K<sub>4</sub>PuO<sub>4</sub> in P-1, triclinic | r²SCAN+rVV10 | net magnetic moment: 0.00 μB per atom
HfCoIr in Imma | DFT-r2SCAN | net magnetic moment: 0.60 μB per atom